First-principles data

Within PBEsol on HSE06 geometries, the nitrogen-nitrogen pair (N_O–N_O) in zircon-type HfSiO4 (charge -1, spin 1/2, about C1 symmetry, nucleus: Hf with 7 O at 2.11 to 2.29 Å and 1 N at 2.14 Å, 2.14 Å from the atom with the most spin) (remark: this charge is never the stable one) is found to have an integrated spin magnetization in the atom's Voronoi volume of 0.005 electrons.
Within r2SCAN on HSE06 geometries, the vacancy-germanium pair (Va_N–Ge_Al) in aluminum nitride (AlN) (charge -3, spin 1/2, about Cs symmetry, nucleus: Al with 4 N at 1.83 to 2.02 Å, 2.77 Å from the atom with the most spin) is found to have an integrated spin magnetization in the atom's Voronoi volume of -0.004 electrons.
Zinc at the silicon position (Zn_Si) in zinc blende SiGe (an ordered alloy, charge 0, spin 1, about C3v symmetry, nucleus: Si with 4 Ge at 2.37 to 2.41 Å, 2.37 Å from the atom with the most spin, mean of 3 alike) was studied in DD-PBE0 on HSE06 geometries (remark: probably depends on the cell's size), where its integrated spin magnetization in the atom's Voronoi volume equals 0.013 electrons.
The tantalum-lanthanum pair (Ta_Hf–La_Hf) in polar orthorhombic HfO2 (space group #29) (charge +1, spin 1/2, about C1 symmetry, nucleus: Hf with 7 O at 2.02 to 2.24 Å, 2.09 Å from the atom with the most spin) was studied in hybrid DFT (HSE06) (remark: a lower, rearranged state exists; the electron may be partly the host's own), where its integrated spin magnetization in the atom's Voronoi volume equals -0.013 electrons, its site-projected net spin of s character (PAW sphere) equals -0.001 electrons and its atomic d spin population ρd (PAW sphere) equals -0.012 electrons.
Within PBEsol on HSE06 geometries, Rh on Si's site in 4H-SiC (space group P63mc) (4H polytype, charge -2, spin 3/2, on the hexagonal site of Si, about C3v symmetry, nucleus: Rh with 4 C at 2.07 to 2.09 Å, part of the defect and with the most spin) is found to have an integrated spin magnetization in the atom's Voronoi volume of 1.139 electrons.
Within r2SCAN on HSE06 geometries, the cadmium-cadmium pair (Cd_Ga–Cd_Ga) in gallium nitride (GaN) (charge -1, spin 1/2, about Cs symmetry, nucleus: Cd with 4 N at 2.15 to 2.19 Å, part of the defect, 2.19 Å from the atom with the most spin, the lower in isotropic coupling's size of 2 such) is found to have an integrated spin magnetization in the atom's Voronoi volume of 0.032 electrons.
Ga-site Tc in zinc-blende gallium(III) phosphide (charge -1, spin 1/2, about C3v symmetry, nucleus: Ga with 4 P at 2.34 to 2.36 Å, 3.79 Å from the atom with the most spin, mean of 3 alike) was studied in hybrid DFT (HSE06), where its integrated spin magnetization in the atom's Voronoi volume equals 0.005 electrons, its site-projected net spin of s character (PAW sphere) equals -0.002 electrons, its p-orbital spin population in the atom's PAW sphere equals -0.004 electrons and its atomic d spin population ρd (PAW sphere) equals 0.004 electrons.
The vacancy-titanium pair (Va_O–Ti_Zr) in monoclinic ZrO2 (space group #14) (charge -1, spin 1/2, on the O site with 3 Zr at a mean 2.09 Å, about C1 symmetry, nucleus: O with 3 Zr at 2.12 to 2.26 Å and 1 Ti at 2.18 Å, 2.18 Å from the atom with the most spin) was studied in r2SCAN on HSE06 geometries, where its integrated spin magnetization in the atom's Voronoi volume equals 0.019 electrons.
Within hybrid DFT (HSE06), the phosphorus-gallium pair (P_Si–Ga_Si) in alpha-quartz SiO2 (space group #154) (charge +1, spin 1/2, about C1 symmetry, nucleus: Ga with 4 O at 1.75 to 1.92 Å, part of the defect, 1.92 Å from the atom with the most spin) (remark: HSE06, which gave the structure, may spread the hole too far) is found to have an integrated spin magnetization in the atom's Voronoi volume of -0.008 electrons, a site-projected net spin of s character (PAW sphere) of -0.005 electrons, a p-orbital spin population in the atom's PAW sphere of -0.010 electrons and an atomic d spin population ρd (PAW sphere) of 0.003 electrons.
Within hybrid DFT (HSE06), the silicon-magnesium pair (Si_Hf–Mg_Hf) in hafnium zirconium oxide (HfZrO4) (space group #7) (polar orthorhombic phase, Hf and Zr in alternate (001) planes, charge -1, spin 1/2, about C1 symmetry, nucleus: Hf with 7 O at 2.08 to 2.22 Å, 3.51 Å from the atom with the most spin) (remark: this charge is never the stable one) is found to have an integrated spin magnetization in the atom's Voronoi volume of -0.002 electrons and an atomic d spin population ρd (PAW sphere) of -0.001 electrons.
Within r2SCAN on HSE06 geometries, the iron-fluorine pair (Fe_Ga–F_O) in β-Ga2O3 (space group #12) (charge +1, spin 5/2, on the O site with 3 Ga at a mean 1.91 Å and the Ga site with 6 O at a mean 2.00 Å, about C1 symmetry, nucleus: Fe with 5 O at 1.93 to 2.10 Å and 1 F at 2.19 Å, part of the defect and with the most spin) is found to have an integrated spin magnetization in the atom's Voronoi volume of 4.196 electrons.
Within r2SCAN on HSE06 geometries, an arsenic-vacancy complex (Va_Ge–As_Ge) in Ge (at the measured lattice, charge 0, spin 1/2, about Cs symmetry, nucleus: Ge with 4 Ge at 2.45 to 2.46 Å, 4.18 Å from the atom with the most spin) (remark: probably depends on the cell's size; sensitive to the k-mesh) is found to have an integrated spin magnetization in the atom's Voronoi volume of 0.032 electrons.
An iridium interstitial defect (Ir_i) in β-Si3N4 (charge 0, spin 1/2, about C1 symmetry, nucleus: Ir with 3 N at 2.23 to 2.43 Å and 1 Si at 2.34 Å, part of the defect and with the most spin) was studied in PBEsol on HSE06 geometries, where its integrated spin magnetization in the atom's Voronoi volume equals 0.731 electrons.
Within hybrid DFT (HSE06), Zn on La's site in hexagonal La2O3 (space group P-3m1) (charge -2, spin 1/2, about Cs symmetry, nucleus: La with 7 O at 2.38 to 2.74 Å, 5.51 Å from the atom with the most spin, mean of 2 alike) (remark: this charge is never the stable one) is found to have an integrated spin magnetization in the atom's Voronoi volume of 0.004 electrons, an atomic d spin population ρd (PAW sphere) of 0.002 electrons and a Nf↑ − Nf↓ in the atom's PAW sphere of 0.001 electrons.
Within hybrid DFT (HSE06), the vacancy-hafnium pair (Va_Y–Hf_Y) in C-type Y2O3 (charge -1, spin 1/2, on the Y site with 6 O at a mean 2.28 Å and the Y site with 6 O at a mean 2.28 Å, about C1 symmetry, nucleus: Y with 6 O at 2.23 to 2.32 Å, 2.3 Å from the atom with the most spin) (remark: this charge is never the stable one) is found to have an integrated spin magnetization in the atom's Voronoi volume of -0.006 electrons, a site-projected net spin of s character (PAW sphere) of -0.001 electrons, a p-orbital spin population in the atom's PAW sphere of -0.004 electrons, an atomic d spin population ρd (PAW sphere) of -0.008 electrons and a Nf↑ − Nf↓ in the atom's PAW sphere of 0.001 electrons.
Within PBEsol on HSE06 geometries, the vacancy-selenium pair (Va_Ga–Se_As) in gallium arsenide (GaAs) (charge -1, spin 1/2, about Cs symmetry, nucleus: Se with 3 Ga at 2.48 Å, part of the defect, 3.8 Å from the atom with the most spin) (remark: probably depends on the cell's size) is found to have an integrated spin magnetization in the atom's Voronoi volume of 0.007 electrons.
Au on Sn's site in rutile SnO2 (space group P42/mnm) (charge 0, spin 1/2, about C2h symmetry, nucleus: Sn with 6 O at 2.05 to 2.07 Å, 5.73 Å from the atom with the most spin, mean of 4 alike) was studied in PBEsol on HSE06 geometries, where its integrated spin magnetization in the atom's Voronoi volume equals 0.000 electrons.
F on O's site next to Sc on Mg's site in MgO (space group Fm-3m) (charge +1, spin 1/2, about C2v symmetry, nucleus: F with 5 Mg at 2.08 to 2.24 Å and 1 Sc at 2.26 Å, part of the defect, 2.26 Å from the atom with the most spin) was studied in hybrid DFT (HSE06), where its integrated spin magnetization in the atom's Voronoi volume equals 0.042 electrons and its p-orbital spin population in the atom's PAW sphere equals 0.008 electrons.
A Tc atom occupying a Ga lattice site in InGaZnO₄ (space group P2/m, No. 10) (Ga and Zn ordered in rows, charge +1, spin 3/2, about Cs symmetry, nucleus: Tc with 5 O at 1.89 to 2.09 Å, part of the defect and with the most spin) was studied in r2SCAN on HSE06 geometries, where its integrated spin magnetization in the atom's Voronoi volume equals 2.262 electrons.
The indium-gold pair (In_Si–Au_Si) in Si (charge +1, spin 1/2, about Cs symmetry, nucleus: Si with 3 Si at 2.33 to 2.37 Å and 1 Au at 2.43 Å, 4.15 Å from the atom with the most spin, mean of 2 alike) was studied in DD-PBE0 on HSE06 geometries, where its integrated spin magnetization in the atom's Voronoi volume equals 0.064 electrons.
Within r2SCAN on HSE06 geometries, Be on C's site next to S on C's site in C (space group Fd-3m) (charge -1, spin 1/2, about Cs symmetry, nucleus: C with 4 C at 1.54 to 1.56 Å, 2.96 Å from the atom with the most spin) is found to have an integrated spin magnetization in the atom's Voronoi volume of 0.011 electrons.